DFT results

Task: estimate the r²SCAN+rVV10 result for the reaction O-H* + MoO2Cl2 → O-MoO2Cl* + HCl at a full inhibitor layer of butyl(dimethylamino)dimethylsilane (bound by SiMe2(nBu)(NMe2) + H* → SiC6H15* + C2H7N; 2.1 per nm²) on amorphous SiO2 with 4.1 OH per nm² (1.45 nm² cell) (remark: one patch of a glass that a learned potential made; the slab has a lower form).
Answer: transition-state Bader charge of the reacting O atom -1.41 e, transition-state Bader charge of the reacting H atom 0.49 e, transition-state Bader charge of the reacting Mo atom 2.55 e and transition-state Bader charge of the reacting Cl atom -0.49 e

Q: What does r²SCAN+rVV10 give for the reaction O-H* + MoCl5 → O-MoCl4* + HCl at a full inhibitor layer of acetic acid (bound by AcOH + OH* → C2H3O2* + H2O; 5.4 per nm²) on amorphous Al2O3 with 7.2×10¹⁴ OH/cm² (1.11 nm² cell) (remark: a surface atom is drawn up, over an unknown barrier; an unconfirmed saddle; one patch of a glass that a learned potential made; other bonds change too; the reference layer relaxed to a lower form; the slab has a lower form)?
A: The transition-state Bader charge of the reacting O atom is -1.16 e, the transition-state Bader charge of the reacting H atom is 0.50 e, the transition-state Bader charge of the reacting Mo atom is 2.20 e and the transition-state Bader charge of the reacting Cl atom is -0.52 e.

Q: What does r²SCAN+rVV10 give for the etch step *HfF2 + HF(g) → *HfF2-F + H (on 1 O) (HF splitting its H-F bond; once the site has reacted with 2 HF) on bare monoclinic HfO2(001) (1.06 nm² cell) (remark: the saddle covers only a later part of the step; the saddle may be that of another motion; the surface is metastable, as it has a lower form)?
A: The transition-state Bader charge of the reacting O atom is -1.35 e, the transition-state Bader charge of the reacting Hf atom is 2.75 e, the transition-state Bader charge of the reacting F atom is -0.81 e and the transition-state Bader charge of the reacting H atom is 0.63 e.